First-principles data

When the recoil ejection of HfF from the surface of HfO2(-111) in its monoclinic phase, terminated by 2.3 terminal and 2.3 bridging OH per square nanometre, with OH then replaced by F at a density of 3.1 per square nanometre (collective kick of the HfF unit (shared ligands in) along the surface normal, outward, 6 Hf–O and 1 F–Hf bonds to the surface, Hf at −2.66 Å relative to the highest atom, 1.31 nm² cell, 0 K) is calculated with HSE06 on r2SCAN geometries (remark: not checked against measurements), the unrelaxed removal energy of neutral HfF (all atoms fixed) is 21.04 eV.